HSE06 ΔSCF on r²SCAN geometries predicts that the nearest metal to an H on metal at interstitial H (charge -1) in InGaZnO$_{4}$ quenched into the amorphous state at 270 K ps⁻¹ (remark: not checked against measurements; a learned potential made the glass; some sites aren't minima in HSE06; some sites include a lasting rearrangement of the glass; most sites probably have a lower form) has a scatter (1σ) of the core-level Zn 2p binding-energy shift (over 14 sites where that is Zn) of 0.35 eV. r²SCAN+SOC + Boltzmann transport with a constant mean free path gives C14 Laves phase Re$_{2}$Zr (r2SCAN structure) (remark: the same calculation in r2SCAN missed its lab check) an ordinary weak-field Hall coefficient at 295 K (negative if electron-like) (field along a) of -1.56 ×10⁻¹⁰ m³/C, an ordinary weak-field Hall coefficient at 295 K (negative if electron-like) (field along c) of 1.71 ×10⁻¹⁰ m³/C and an ordinary weak-field Hall coefficient at 295 K (negative if electron-like) (averaged over directions) of -0.470 ×10⁻¹⁰ m³/C.